Computed values

PBEsol gives ordered VSe0.5S0.5 (C2/m) a cell volume per atom of 14.0 Å³ per atom.

r2SCAN predicts that a free-standing 2D crystal of copper(I) bromide (CuBr) has an average in-plane Young's modulus Y_2D of 25.74 N/m.

rSCAN gives As2 Ga3 P1 (P3m1) (remark: doubtful: it includes the strain energy of another functional's geometry) an E_form of -0.47 eV/atom.

RPBE gives Mg1 O7 Zn6 (Cm) (under biaxial strain of +1.5% in the (001) plane) an effective mass of electrons of 0.19 m0.

r2SCAN+D3(BJ) gives ZnAl2GeO6 (P-6m2) (at 3 GPa) a cell volume per atom of 10.0 Å³ per atom.

r2SCAN predicts that N5 Ta4 V1 (P-6m2) (under biaxial strain of +1.6% in the (0001) plane) has a density of electronic states g(E) within roughly 0.2 eV on either side of the Fermi level of 0.055 states/eV per atom, a strain energy E_s of 13.04 meV/atom and a mean biaxial stress (tension positive) of 12.29 GPa.

PBE predicts that Co1 Rh1 (P-6m2) (under biaxial strain of +2% in the (0001) plane) has a density of electronic states g(E) within roughly 0.2 eV on either side of the Fermi level of 1.185 states/eV per atom, a mean magnitude of the group velocity on the Fermi surface of 3.362 10⁵ m/s, a spin polarisation near the Fermi level of -6.65 % and a maximum local spin moment of 1.926 μB.

PET-MAD-S 1.6 (machine-learned potential) gives Na2 S4 W1 (Fd-3m) a frequency of the lowest Γ-point optical mode (negative values denote imaginary frequencies) of 52.28 cm⁻¹.

r2SCAN+rVV10 predicts that Au4 In3 Sn1 (Pmm2) (uniaxial strain ε = -3.6% along [001]) has a cell volume per atom of 20.9 Å³ per atom.

r2SCAN+rVV10 gives Pb4 S5 Sb2 Te2 (R-3m) (uniaxial strain ε = -2.4% along [1-100]) (remark: doubtful) an effective mass of electrons of 0.13 m0.

PET-OMAD-S (machine-learned potential) predicts that Au1 Bi4 (Ccce) has a frequency of the lowest Γ-point optical mode (negative values denote imaginary frequencies) of 19.76 cm⁻¹.

PBE gives LuGaO3 (R3c) (remark: doubtful) a directionally averaged hole effective mass (harmonic mean) of 6.847 m0.